Calculated properties

Within ωB97M-V//ωB97X-D3(BJ), gaseous NbBr2⁻ (quintet, anion of: niobium dibromide) (remark: the singlet is spin-contaminated, so the true gap may differ much; a ground state's spin is unsure) is found to have a ΔE_elec(singlet − quintet) of 0.44 eV.
Within PBE0-D3(BJ)//ωB97X-D3(BJ), gaseous Nb(OEt) (name: ethoxoniobium) (remark: the singlet is spin-contaminated, so the true gap may differ much) is found to have a ΔE_elec(singlet − quintet) of 0.83 eV.